Calculated properties

manganese palladium boride (Mn2Pd6B) (space group Fm-3m, #225) by r2SCAN -> interband ε_2 at 3 eV 11, interband ε_2 at 5 eV 5.3
Na5Ni2C2O14P2 (space group Pm, #6) by r2SCAN+U -> calculated smallest direct band-gap energy E_g,dir 0.17 eV
strontium zinc gallium germanide (SrZnGaGe2) (space group I-4m2, #119) by r2SCAN -> volume-normalized absorption cross section of a small nanosphere in water (400–700 nm) 11 μm²/μm³, volume-normalized absorption cross section of a small nanosphere in water (700–1350 nm) 3.9 μm²/μm³
Sc8C3O (space group R-3m, #166) by r2SCAN -> modulus of rigidity (G) 58.9 GPa, elastic modulus (E) 146 GPa, Poisson's ratio σ 0.24, crystallographic density D_x 3.36 g/cm3, bulk modulus of elasticity 92.5 GPa, Ranganathan–Ostoja-Starzewski anisotropy index 1.3
PuO2H2Br (space group P21/m, #11) by r2SCAN+U -> magnetic moment per atom 0.00 Bohr magnetons per atom
silver indium sulfide (Ag2InS3) (space group Cc, #9) by r2SCAN -> E_f -0.34 eV/atom
potassium lithium vanadium chloride (KLiVCl6) (space group C2, #5) by r2SCAN+U+rVV10 -> modulus of the lithium nuclear quadrupole coupling e²Qq/h 0.014 MHz, highest nuclear quadrupole resonance frequency of lithium 0.008 MHz, principal component of the electric field gradient at the vanadium site 9.87 ×10²¹ V/m², η_Q(V) 0.19, modulus of the vanadium nuclear quadrupole coupling e²Qq/h 12.4 MHz, highest nuclear quadrupole resonance frequency of vanadium 2.65 MHz
Pd2HfSn (space group Pmmn) by r2SCAN -> average partial charge on palladium by Bader partitioning -0.90 e, average partial charge on hafnium by Bader partitioning 1.72 e, average partial charge on tin by Bader partitioning 0.08 e
Sr2Pd2Ga intermetallic (space group C2/c, #15) by r2SCAN -> average Bader volume of Sr 20.1 Å^3, average Bader volume of Pd 27.6 Å^3, average Bader volume of Ga 24.6 Å^3
Li5CuO2S (space group P4/mmm) by r2SCAN -> effective mass of conduction electrons within the a–b plane 0.73 m₀, m_e* along c 2.1 m₀
lanthanum nickel silicide (La2Ni3Si) (space group Fmmm, #69) by r2SCAN -> interband ε_2 at 3 eV 12, interband ε_2 at 5 eV 5.6
barium magnesium tin telluride (Ba2MgSnTe5) (space group Cmc21, #36) by HSE06 -> calculated band gap 0.38 eV